DFT results

Compound & Symmetry & Case & Method & Remark & Result \\
\hline
quartz (silica) & No. 154 & Cu–B complex (Cu$_\text{i}$–B$_\text{Si}$), charge -1, spin 1/2, about C2 symmetry, nucleus: O with 2 Si at 1.61 to 1.62 Å, 3.39 Å from the atom with the most spin, mean of 2 alike & DD-PBE0 on HSE06 geometries & this charge is never the stable one & ¹⁷O A$_{iso}$ -4.96 MHz; ¹⁷O dipolar hyperfine coupling T (A∥ = a$_{iso}$ + 2T) -0.71 MHz; eQV_zz/h at the ¹⁷O nucleus -5.55 MHz; N↑ − N↓ in the atom's Voronoi cell 0.010 electrons \\
amorphous InGaZnO4 (cooled at 3 K/ps) & - & O atom (neighbours Ga at 1.82 Å (which has 4 O), Zn at 1.91 Å (4 O), Ga at 1.92 Å (4 O); 2.49 Å from the defect) at interstitial H (charge -1; as H on metal; nearest metals Zn at 1.7 Å, Ga at 1.8 Å, Ga at 3.0 Å, Zn at 3.3 Å and Ga at 3.3 Å) & HSE06 ΔSCF on r2SCAN geometries & not checked against measurements; a learned potential made the glass; usually not the lowest form at this charge; includes a lasting rearrangement of the glass; without the cell's charged background, about 0.2 eV higher per unit of positive charge & O 1s core-level shift (CLS) from the mean O binding energy in the pristine film -0.05 eV \\
the reaction RuCl2(CO)3* + BH2* → RuCl(CO)3* + BH2Cl* on Ru(0001) & - & - & harmonic transition-state theory on RPBE//rev-vdW-DF2 & only an estimate, as no saddle converged & log10 of the site-normalized forward rate constant in s⁻¹ at unit coverages, 200 °C 5.8; log10 of the site-normalized forward rate constant in s⁻¹ at unit coverages, 300 °C 6.9; log10 of the site-normalized forward rate constant in s⁻¹ at unit coverages, 400 °C 7.7; log10(k$_{rev}$/s⁻¹) at 300 °C, per site at unit coverages 5.7 \\
H/Si(110) (H-capped everywhere but the reacting site) & - & band of the symmetric Si-Cl stretch of Cl bonded to Si (mixed with the Si-Si stretch of SiH bonded to two Cl and Si; one mode per cell) at the reacting site after the step SiHCl3(g) → SiHCl2* + Cl* (at two bonded surface atoms (bare Si and bare Si)), computational cell 1.3 nm² in area & PBEsol & not checked against measurements; the product may have lower forms; rough, from few k-points & I$_{IR}$ per cell (in-plane, x + y) 8.8 km/mol \\
second activated complex formed as water breaks the Si–O bond of SiF$_{3}$-OSi(OH)$_{2}$F (a cluster mimicking SiO$_{2}$) with the help of H$_{3}$PO$_{4}$ in an aqueous medium & - & 3 further explicit waters, etchant at 1 mol/L, associative path; at this point: H transfer & ωB97M-V/SMD//B3LYP-D4 & - & Si-O Wiberg bond order (bond to the leaving group) 0.66; IAO charge on the central Si atom 2.03 e; IAO charge on the leaving O -1.02 e \\
an adlayer of BH on Rh(111) & - & 1.01 nm² cell & rev-vdW-DF2 & - & work function of the adsorbate-covered surface at 23.8 per nm² 4.79 eV; mean Bader partial charge summed over each adsorbate, at 23.8 adsorbates per square nanometer 0.11 e \\
surface-fluorinated monoclinic HfO$_{2}$($\bar{1}$11) (F areal density 18.3 nm⁻²) & - & one impact of a neutral 5 eV H atom, incident along the normal, aimed at a point 0.1 Å from the highest Hf atom, on a line that passes 0.54 Å from F 1.8 Å above the top and 0.10 Å from Hf at the top, slab at 0 K, at the moment of the greatest force on the projectile & PBEsol on r2SCAN geometries & not checked against measurements; one trajectory, not a mean & P.E. w.r.t. the resting slab and a non-interacting projectile 2.64 eV \\
cleavage of oxygen from surface-bound CO$_{2}$, with CO and O both staying adsorbed, on Al$_{3}$Ti(110) terminated by aluminum & - & - & rev-vdW-DF2 & - & O-C bond length in the transition state (breaking bond) 1.66 Å; ν‡ (magnitude of the imaginary frequency, fixed slab) 241 cm⁻¹; q$_{ads}$(TS), net Bader charge -2.08 e; change in forward activation energy on including zero-point energy -0.05 eV \\
Mo(111) with one Mo atom 2.5 Å below the surface replaced by As & - & - & BEEF-vdW on rescaled rev-vdW-DF2 geometries & the same calculation in rev-vdW-DF2 missed its lab check on pure metals & As-on-Mo defect formation energy E$_{f}$ (chemical potentials: gas-phase AsH$_{3}$ − 3/2 H$_{2}$ for As, elemental solid for Mo) 0.21 eV; energy of segregation from the corresponding site 5.2 Å deep to this site (negative if favorable) 0.20 eV \\
HBr adsorbed on W(110) & - & - & optB88-vdW//rev-vdW-DF2 & the same calculation in rev-vdW-DF2 missed its lab check on binding energies & ΔG$_{ads}$ (harmonic approximation, 200 °C, 10 Pa) 0.57 eV; ΔG$_{ads}$ (harmonic approximation, 300 °C, 10 Pa) 0.78 eV; ΔG$_{ads}$ (harmonic approximation, 400 °C, 10 Pa) 0.98 eV \\
vacuum-separated ZrO$_{2}$ (011) slab containing 8 cation planes and constructed from the nonpolar orthorhombic structure (space group Pbcn) & - & 5.0 x 5.6 x 5.2 Å reference cell for hkl, uncovered surfaces & r2SCAN+rVV10 & not checked against measurements & bulk energy of the parent phase with respect to monoclinic P21/c bulk 142.5 meV per cation \\